Computed values

| Formula | Symmetry | System | Functional | Remark | Result | measured |
|---|---|---|---|---|---|---|
| Fr2CoCl5 | I4mm | - | r2SCAN+U+rVV10 | - | Co 3d PDOS per atom integrated over occupied states 7.2; occupied Co 3d band centre relative to the VBM -3.34 eV; Cl 3p PDOS per atom integrated over occupied states 5.6; occupied Cl 3p band centre relative to the VBM -1.56 eV | - |
| alpha-Tb | - | - | r2SCAN+rVV10 | in its own antiferromagnetic order; 4f moments left out | net magnetic moment μ 0.0 μ_B/atom | saturation moment per atom 9.34 μB (magnetization) |
| Mg4P6N12S | I-43m | for T = 300 K | DFT-r2SCAN | - | frequency at which the normalised accumulated lattice thermal conductivity reaches 50% 76 cm⁻¹; frequency at which the normalised accumulated lattice thermal conductivity reaches 90% 191 cm⁻¹ | - |
| RuIrZn | I4mm | Mössbauer hyperfine parameters of 193Ir | DFT-r2SCAN | - | quadrupole splitting (QS) at the Ir site 0.13 mm/s; electric field gradient V_zz at Ir 0.84 ×10²¹ V/m²; iridium electric field gradient (EFG) asymmetry parameter 0.00 | - |
| LaPdAuSn | P6_3mc | Mössbauer hyperfine parameters of 197Au | DFT-r2SCAN | - | quadrupole splitting (QS) at the Au site 0.66 mm/s; electric field gradient V_zz at Au 6.26 ×10²¹ V/m²; gold electric field gradient (EFG) asymmetry parameter 0.00 | - |
| C16H20FeN14S2 | P-1 | holes | HSE06 + SOC | The holes are so heavy that they may hop rather than move in bands, which the calculation assumes | Seebeck coefficient (1e+21 cm⁻³ doping, 300 K) 118 uV/K | - |
| La2Ir3PtGa4 | P-4m2 | - | DFT-r2SCAN | - | electric field gradient V_zz at Pt 19.2 ×10²¹ V/m²; platinum electric field gradient (EFG) asymmetry parameter 0.00 | - |
| TiIr3B4 | P6_3/m | - | DFT-r2SCAN | - | absolute value of eQV_zz/h at the iridium nucleus 219 MHz; highest nuclear quadrupole resonance frequency of iridium 125 MHz | - |
| SrIn2Se4 | Fddd | In-on-Se antisite, Wyck. 32h, x/a = 0.02, y/b = 0.25, z/c = 0.59 | r2SCAN+rVV10 with HSE06 band edges | - | trap level E_t − E_v (+2/+1) 0.49 eV; trap depth E_c − E_t (+2/+1) 2.06 eV | - |
| GaVO4 | C2/m | vanadium-site Si, growth conditions giving the lowest defect formation energy | r2SCAN with HSE06 band edges | - | E_f(q = 0, E_F = E_VBM) 2.86 eV; E_f(q = -1, E_F = E_VBM) 4.17 eV | - |
| cubic C(111) grown on Si(111) | - | - | r2SCAN+rVV10 with HSE06 band edges | this method missed its lab check | valence band step from Si to C -1.05 eV | C on Si: Schottky barrier for holes 0.45 eV (298 K, mechanically exfoliated graphene contact, p-type Si, approximate) |
| Ba6Bi2NSe | P2_1/c | - | DFT-r2SCAN | - | Curie temperature 16 K; magnetic transition temperature (MFA) 18 K; asymptotic Curie temperature 18 K; spin-wave bandwidth 72 meV; spin stiffness D 346 meV Å²; A_ex 0.32 pJ/m | - |